Task: estimate the r²SCAN result for a-Ti₀.₅₀Si₀.₅₀/Si (wide contact sample 1, dopant: B_Si, plane 5, site 8, NN: 4 Si).
Answer: V_doped − V_undoped -10.2 Å³, residual energy (dopant removed) 0.00064 eV and residual volume change after dopant removal (absolute value) 0.024 Å³

Q: What does r²SCAN give for the Sb-doped a-Ti₀.₅₀Si₀.₅₀/Si contact (sample 14, dopant on Si site 1 in plane 4, with 4 Si neighbors)?
A: The V_doped − V_undoped is 9.13 Å³, the residual energy (dopant removed) is -1e-05 eV and the residual volume change after dopant removal (absolute value) is 0.19 Å³.

Q: What does r²SCAN give for Ga for Si in plane 2 (site 1, with 4 Si as neighbours) at a contact of amorphous Ti0.33Si0.67 on Si, sample 2?
A: The V_doped − V_undoped is 0.638 Å³, the residual energy (dopant removed) is 0.00015 eV and the residual volume change after dopant removal (absolute value) is 0.46 Å³.

Q: What does r²SCAN give for interstitial P in the amorphous film of an a-Ti₀.₅₀Si₀.₅₀/Si contact (site 3, 1 Ti and 6 Si neighbors, sample 22)?
A: The V_doped − V_undoped is 8.35 Å³, the residual energy (dopant removed) is 0.00066 eV and the residual volume change after dopant removal (absolute value) is 0.11 Å³.